compound, case, functional, remark, shortest H–H distance between the molecule and the surface [Å], net Bader charge of the adsorbed molecule [e]
a-Si3N4 with 4.3 NH2/nm² and 4.3 NH/nm², "H2 adsorbed on a full inhibitor layer of butyltrihydroxysilane (bound by Si(nBu)(OH)3 + NH2* → SiC4H11O3* + NH3; 3.4 per nm²), cell footprint 1.16 nm²", r2SCAN+rVV10, one patch of a glass that a learned potential made; the slab has a lower form, 2.23, 0.00